Calculated properties

Formula  Space group  System  Theory  Workfunction [eV]
Mn2RhIr  Cmmm, no. 65  (021) facet  r2SCAN meta-GGA  4.78
Nb2Tc  I4/mmm  (102) surface  r2SCAN meta-GGA  4.01